First-principles data

## La1 Ni1 Sb2 [P4/nmm, tetragonal]
MACE-MPA-0 (machine-learned potential) results
ΔH<sub>f</sub>: -0.8 eV/atom

## LuZrNO2 [Imma]
B1WC results
theoretical E<sub>gap</sub>: 1.6 eV

## BaPdO3 [P63/mmc]
vdW-DF3-opt2 results
electron band mass: 0.99 mₑ

## C54 TiGe<sub>2</sub>, +3% uniaxial deformation along [100], cell otherwise fixed
HSE06 results
electronic density of states near the Fermi level (within about 0.2 eV): 0.279 states/eV per atom
strain-induced change in total energy: 9.842 meV/atom
stress along the uniaxial loading direction (positive for tension): 6.500 GPa